Computed values

At the r2SCAN with spin–orbit coupling level, n-type carriers in nadorite (PbSbO2Cl) shows a Seebeck coefficient at 600 K (doping 1e+18 per cm³) of -456 μV/K, a Seebeck coefficient at 600 K (doping 1e+19 per cm³) of -262 μV/K and a Seebeck coefficient at 600 K (doping 1e+20 per cm³) of -101 μV/K.
According to r2SCAN with spin–orbit coupling, hole carriers in triclinic TaSeO5 [P1, No. 1] (remark: The holes are so heavy that they may hop rather than move in bands, which the calculation assumes) has a Seebeck coefficient at 600 K (doping 1e+18 per cm³) of 780 μV/K, a Seebeck coefficient at 600 K (doping 1e+19 per cm³) of 581 μV/K, a Seebeck coefficient at 600 K (doping 1e+20 per cm³) of 382 μV/K and a Seebeck coefficient at 600 K (doping 1e+21 per cm³) of 180 μV/K.